Calculated properties

hybrid DFT (HSE06) gives Ga on As's site next to S on As's site in zinc-blende GaAs (F-43m) (charge +1, spin 1, about Cs symmetry) (remark: the ground state is unsure) a combined contribution of all arsenic atoms to the net spin magnetisation of 0.77 electrons, a combined contribution of all gallium atoms to the net spin magnetisation of 1.23 electrons and a combined contribution of all sulfur atoms to the net spin magnetisation of 0.00 electrons.